DFT (r2SCAN) gives YMg2Pd4Zn (R-3m) a V_zz(Y) of -1.08 ×10²¹ V/m², a quadrupole asymmetry parameter for yttrium of 0.00, a V_zz(Mg) of 0.87 ×10²¹ V/m², a quadrupole asymmetry parameter for magnesium of 0.00, an absolute value of eQV_zz/h at the magnesium nucleus of 4.20 MHz and a position of the highest-frequency peak in the magnesium NQR spectrum of 1.26 MHz. DFT (r2SCAN) gives CoNiIr2 (Cm) a total magnetic moment per atom of 0.00 Bohr magnetons per atom. r2SCAN+SOC gives Rb2NaBP2 (C2/m) a spin-orbit-induced spin splitting in the valence band of 0.00 meV, a valence-band spin-splitting constant of 0.00 eV Å, a CB spin splitting of 0.00 meV and a CB spin-splitting coefficient α of 0.00 eV Å. DFT (r2SCAN) predicts that BaAg2P4 (Fddd) has a barium 5d density of states at the Fermi energy per eV per barium atom of 0.074, a silver 4d density of states at the Fermi energy per eV per silver atom of 0.015 and a phosphorus 3p density of states at the Fermi energy per eV per phosphorus atom of 0.080. r2SCAN+SOC predicts that Ba2ZnO2F2 (I4/mmm) has a r2SCAN band gap with spin-orbit coupling of 1.92 eV. DFT (r2SCAN) predicts that LiSrRuF6 (P312) has a ΔE to next VB (same spin) of 0.00 eV and a depth of the opposite-spin valence-band top below the VBM of 0.41 eV. DFT (r2SCAN) gives MnZr5N6 (C2/m) an average volume per atom of 11.9 Å^3/atom. DFT (r2SCAN) gives Ca3Zn9Al2 (Immm) an imaginary part of the interband dielectric function at 0.5 eV of 76, an imaginary part of the interband dielectric function at 0.75 eV of 57, an imaginary part of the interband dielectric function at 1 eV of 53, an imaginary part of the interband dielectric function at 1.25 eV of 37, an imaginary part of the interband dielectric function at 1.5 eV of 31 and an imaginary part of the interband dielectric function at 2 eV of 21. r2SCAN+rVV10 shifted to the HSE06 gap gives C12H9CdN3O4 (P-1) a n(0) of 1.79, a high-frequency relative permittivity of 3.21, a refractive index at 589 nm of 1.84, a long-wavelength refractive-index anisotropy of 0.335, a birefringence at a wavelength of 589 nm of 0.392 and an Abbe number of 22. DFT (r2SCAN) predicts that La6Ag3N (P21/c) has an average volume per atom of 29.4 Å^3/atom. r2SCAN+rVV10 gives SrLaCu2Sb2 (P-3m1) an imaginary part of the interband dielectric function at 3 eV of 9.8 and an imaginary part of the interband dielectric function at 5 eV of 7.7. DFT (r2SCAN) predicts that Ti8C3Sb2N3 (P-3m1) has a mean Bader charge on titanium atoms of 1.64 e, a mean Bader charge on carbon atoms of -1.91 e, a mean Bader charge on antimony atoms of -0.90 e and a mean Bader charge on nitrogen atoms of -1.87 e.